We ran rVV10 on the point defect In_{Ge} in tetragonal ordered Sn0.5Ge2Si0.5N4 [I-4, No. 82] (1 in 8) and found that its net spin moment of the cell is 0.998 μB and its largest spin moment on one atom is 0.301 μB.

We ran LAK on the point defect Cd_{In} (site 2 of 2) in monoclinic In2B5N7 [Cm, No. 8] (16.7% Cd) (remark: doubtful) and found that its net spin moment of the cell is 0.333 μB and its largest spin moment on one atom is 0.084 μB.

When the point defect Bi_{Se} in tetragonal PbB2Se4 [I422, No. 97] (1 in 16) is calculated with PBEsol (remark: doubtful: the moment doesn't fit the electron count, so bands are partly filled on this k-mesh), the net spin moment of the cell is 0.806 μB and the largest spin moment on one atom is 0.120 μB.

When P substituting for S (next to 1 Hf and 2 Sn) in a sheet of HfSnS4 (12.5% P) is calculated with LAK, the net spin moment of the cell is 1 μB and the largest spin moment on one atom is 0.365 μB.